Calculated properties

r2SCAN+U+rVV10 gives tetragonal Rb2Mn2HCl5 (P4/mmm, No. 123) a total magnetic moment per atom of 0.0 μB/atom.
r2SCAN+U predicts that tetragonal SrLaMn2O5 (P4/mmm, No. 123) has a total magnetic moment per atom of 0.0 μB/atom.
r2SCANh predicts that orthorhombic Li3CuO2 (Pnnm, No. 58) has a total magnetic moment per atom of 0.0 μB/atom.
r2SCAN+rVV10 gives orthorhombic ordered LaI2.25Br0.75 (Pmm2, No. 25) a total magnetic moment per atom of 0.0 μB/atom.
r2SCAN+rVV10 predicts that Cu(OH)F (Cc) has a total magnetic moment per atom of 0.0 μB/atom.
r2SCAN+U gives MoF4 (Cmmm) a total magnetic moment per atom of 0.0 μB/atom.
r2SCAN+U gives tetragonal Mn2SnO6 (P42/mnm, No. 136) a total magnetic moment per atom of 0.0 μB/atom.
r2SCAN meta-GGA predicts that hexagonal NaFeAs (P-62m, No. 189) has a total magnetic moment per atom of 0.0 μB/atom.
r2SCAN+rVV10 gives cubic K2BeF4 (Fd-3m, No. 227) a total magnetic moment per atom of 0.0 μB/atom.
r2SCAN meta-GGA gives trigonal RbYP2O6 (P-31c, No. 163) a total magnetic moment per atom of 0.0 μB/atom.
r2SCAN meta-GGA predicts that rhombohedral Ba2AcBiO6 (R-3, No. 148) has a total magnetic moment per atom of 0.0 μB/atom.
r2SCAN meta-GGA gives antiperovskite Mg3BiN a total magnetic moment per atom of 0.0 μB/atom.
r2SCAN meta-GGA predicts that CaNiSbH (Pnma) (remark: the magnetic order is undecided) has a total magnetic moment per atom of 0.0 μB/atom.
HSE06+D3 predicts that cubic Hg3Te2I2 (I213, No. 199) has a total magnetic moment per atom of 0.0 μB/atom.
DFT (PBE) gives orthorhombic ReB2 (Pmmn, No. 59) a total magnetic moment per atom of 0.0 μB/atom.
DFT (PBE) gives triclinic Ba2EuI4Br2 (P-1, No. 2) a total magnetic moment per atom of 0.8 μB/atom.
r2SCAN meta-GGA predicts that ZnSiF6 (R-3) has a total magnetic moment per atom of 0.0 μB/atom.
r2SCAN meta-GGA gives rhombohedral Sr2CuO2I (R-3m, No. 166) a total magnetic moment per atom of 0.0 μB/atom.
HSEsol predicts that tetragonal K2MgAs2 (P-421m, No. 113) has a total magnetic moment per atom of 0.0 μB/atom.
r2SCAN meta-GGA gives monoclinic Li4AlSbO6 (C2, No. 5) a total magnetic moment per atom of 0.0 μB/atom.
r2SCAN+rVV10 predicts that trigonal CsGeIO6 (P312, No. 149) has a total magnetic moment per atom of 0.0 μB/atom.
r2SCAN+rVV10 predicts that orthorhombic ordered RbI0.75Br0.25 (Cmmm, No. 65) has a total magnetic moment per atom of 0.0 μB/atom.
r2SCAN+U gives LiAlV4O6 (P2/m) a total magnetic moment per atom of 0.0 μB/atom.
r2SCAN meta-GGA predicts that CsAs3F10 (P21) has a total magnetic moment per atom of 0.0 μB/atom.
r2SCAN meta-GGA gives Sr2NiRhO6 (P21/c) a total magnetic moment per atom of 0.0 μB/atom.
r2SCAN meta-GGA predicts that orthorhombic KBiTi2O6 (Imm2, No. 44) has a total magnetic moment per atom of 0.0 μB/atom.
r2SCAN meta-GGA predicts that tetragonal KVNiAs2 (P4/nmm, No. 129) has a total magnetic moment per atom of 0.0 μB/atom.
r2SCAN+U+rVV10 predicts that VF4 (I4/mmm) has a total magnetic moment per atom of 0.0 μB/atom.
HSE06 hybrid DFT gives Ba2BiSbO6 (R-3) a total magnetic moment per atom of 0.0 μB/atom.
r2SCAN meta-GGA predicts that monoclinic NaInS2 (P2, No. 3) has a total magnetic moment per atom of 0.0 μB/atom.
r2SCAN meta-GGA predicts that rhombohedral TlMgVO4 (R3, No. 146) has a total magnetic moment per atom of 0.0 μB/atom.
r2SCAN+rVV10 gives La2CdS2I4 (R-3m) a total magnetic moment per atom of 0.0 μB/atom.